Calculated properties

Within HSE06 hybrid DFT, Sn2TeSe4S2 in C2 is found to have a calculated band gap of 0.93 eV.
Within r2SCAN meta-GGA, AlZr2HfC4 in Pmmm is found to have a calculated band gap of 0.00 eV.
Within PBEsol+DMFT, BiZnTi in I4/mmm is found to have a calculated band gap of 0.00 eV.
Within HSE06 hybrid DFT, AlB2AsPSb in Cm is found to have a calculated band gap of 0.99 eV.
lead(II,IV) oxide in P21/c was studied in HSE06 hybrid DFT, where its calculated band gap equals 3.03 eV. Experimentally, Pb3O4 (red lead, P42/mbc) has a band gap of 2.14 eV.
InRhTiMg in F-43m (constrained to the MgTiRhAl lattice) was studied in DD-r²SCANH, where its calculated band gap equals 0.97 eV.
trigonal BaSi2 in P-3m1 (+1.5% biaxial strain in the (0001) plane) was studied in rMS-RPBEl, where its calculated band gap equals 0.00 eV. As measured, unstrained BaSi2 (orthorhombic, BaSi2 type, Pnma) has a band gap of 1.3 eV (300 K, indirect; one of two listed values).
Within r2SCAN meta-GGA, AlGaZnS3O in P1 is found to have a calculated band gap of 2.70 eV.
YGaO2Se in P4mm was studied in QSGW, where its calculated band gap equals 3.42 eV.
ZnLiCsSe2 in I-4m2 was studied in DSH, where its calculated band gap equals 3.91 eV.
Within EV93, InCdBiBr4Cl2 in C2 is found to have a calculated band gap of 3.12 eV.
Within HSE06 hybrid DFT, IrAgCs2Cl6 in P-3m1 is found to have a calculated band gap of 3.51 eV.